Cs2Cu3HfF12 (R-3m), Cu_i⁰, 36 atoms/cell by HSE12s (remark: not the ground state; doubtful: the result may have an error that comes from the set-up or the analysis) -> calculated widest gap near the Fermi level 1.610 eV
Sc4Si2N (I4/mmm) by r2SCAN meta-GGA -> lattice constant a 4.227 Å, lattice constant c 14.21 Å, density 3.270 g/cm³, mean distance to the nearest neighbour 2.368 Å, mean distance from N to its 6 nearest neighbours 2.191 Å
Ca2HfTaN4 (P2/m), N_i⁰, 32-atom supercell, referenced to the pure elements by r2SCAN meta-GGA -> formation energy 2.7 eV
MgCdCu3Si (P63mc) by DFT (PBEsol) -> formation energy -0.2 eV/atom
ScCuO2, film, in (11-20) orientation,, ca. 10 Å thick, outermost scandium exchanged for aluminum by HSE06 hybrid DFT -> calculated band gap 3.6 eV
(101)-oriented Ti6CSb2 surface (Fm-3m), 14.3 Å thick by DFT (PBEsol) -> surface energy 1.5 J/m2
(110)-oriented NbRhCoGa surface (F-43m), 10.7 Å thick by r2SCAN meta-GGA (remark: doubtful: it includes the strain energy of another functional's geometry) -> surface energy 2.2 J/m2
Nb2Te (C2/m), (110) surface, 10.2 Å film by r2SCAN meta-GGA -> calculated band gap 0.0 eV
Ca2MnRe3O16 (Cm) by r2SCAN+D3(BJ) -> hole mass (harmonic mean over directions) 5.070 m_e, energy of mixing from CaMn2O8 and CaRe2O8 in the P-3m1 structure 1.023 meV/atom
(100)-oriented SrTe2 surface (I4/mcm), 6.9 Å thick by WC -> electron affinity 3.9 eV
FeCo5Ga2 (I4/mmm), V_Fe⁰, 32-atom supercell, referenced to the pure elements by r2SCAN meta-GGA -> formation energy 2.5 eV
zinc-blende ZnS, As_Zn, site fraction 1/27 by DFT-LDA (remark: doubtful: the moment doesn't fit the electron count, so bands are partly filled on this k-mesh) -> net spin moment of the cell 0.750 μB, largest spin moment on one atom 0.450 μB
GaAl4BP6 (P1) by r2SCAN meta-GGA -> lattice constant a 3.737 Å, lattice constant b 6.187 Å, lattice constant c 9.976 Å
MgCu2SiSe4 (Pmn21), B substituting for Cu, 1 in 8 by mBEEF (remark: doubtful: it includes the strain energy of another functional's geometry) -> substitution energy 3.5 eV
chalcopyrite-type ZnGeP2, Bi_Ge, site fraction 1/16 by SevenNet-0+D3(BJ) (machine-learned potential) -> substitution energy 1.3 eV
Zr2Te3Se (Cm) by DFT (PBEsol) -> volume 24 Å³/atom
Sc3Rh (Pnma), Ti_Sc (12-fold site), site fraction 1/24 by HSE06 hybrid DFT -> substitution energy 0.6 eV
PdCo2AuIn6 (Pm) by DFT (PBEsol) -> reflectance at 589 nm 57.27 %, refractive index at 589 nm 3.785, extinction coefficient at 589 nm 3.540, refractive index at 193 nm 0.978, extinction coefficient at 193 nm 2.044
Cs2U2O7 (C2/m), V_U⁰, 33 atoms/cell by DFT (PBEsol) (remark: doubtful: the moment doesn't fit the electron count, so bands are partly filled on this k-mesh) -> net spin moment of the cell 0.899 μB, largest spin moment on one atom 0.265 μB
Ir5CoAl4, (110) film, about 8 Å thick, with Cu for the outermost Co by HISS -> calculated band gap 0.0 eV
cubic TlMnCl3, V_Cl⁰, 30-atom supercell, referenced to the pure elements by DFT-LDA (remark: doubtful: it includes the strain energy of another functional's geometry) -> formation energy 4.2 eV
K3PdH5 (P4/mbm), V_Pd⁰, 36 atoms/cell by HSE06 hybrid DFT (remark: doubtful: the result may have an error that comes from the set-up or the analysis) -> mean outward shift of the defect site's first shell of neighbours -0.607 Å
Ti2InS (R-3m), Br_S, 14.3% Br-doped by DFT (PBEsol) -> density of states within about 0.4 eV of the Fermi level 0.827 states/eV per atom
ZrW2MoSe5S3 (Pm) by optB88-vdW -> density of states within about 0.4 eV of the Fermi level 0.318 states/eV per atom
(001)-oriented LaSc2Ga4 surface (Immm), 8.8 Å thick by HSE06 hybrid DFT -> calculated band gap 0.0 eV
(100)-oriented LaPt2B2C surface (I4/mmm), 3.8 Å thick by r2SCAN+SOC -> density of states within about 0.2 eV of the Fermi level 0.350 states/eV per atom
(100)-oriented Na2AgAsS4 surface (I-4), 7.0 Å thick by DFT (PBEsol) -> calculated smallest direct gap 1.706 eV
Ga2NP (Cm), P_Ga⁰ (site 3 of 4), 32 atoms/cell by DFT-LDA -> calculated gap between filled and empty levels 0.000 eV
ZrTi7C4 (Pm), V_C⁰ (site 2 of 3), 36-atom supercell, referenced to the pure elements by DFT (PBEsol) -> formation energy 2.9 eV
Pd4P (I41/a), (001) surface, 8.3 Å film by DFT (PBEsol) -> density of states within about 0.2 eV of the Fermi level 0.482 states/eV per atom
BaW2O6 (C2/m), K_Ba, site fraction 1/4 by rev-vdW-DF2 -> calculated widest gap near the Fermi level 1.596 eV, calculated gap between filled and empty levels 0.000 eV
La2Au4Ga3Si (P-4m2) by r2SCAN meta-GGA -> lattice constant a 4.465 Å, lattice constant c 10.32 Å